| compound | system | functional | remark | charge state with minimum formation energy at the Si0.75Ge0.25 VBM [e] | stable charge state for the Fermi level at the Si0.75Ge0.25 conduction band minimum [e] |
|---|---|---|---|---|---|
| a Si vacancy near the interface of SiO2 on Si0.75Ge0.25(001) strained to Si | 3.5 Å into the Si0.75Ge0.25 from interface 1 | DFT (r2SCAN) | one site in one model; shallow levels aren't counted; a nearby site is lower; a lower state of another sort isn't counted; includes a wider rearrangement of the stack | 0.00 | -2 |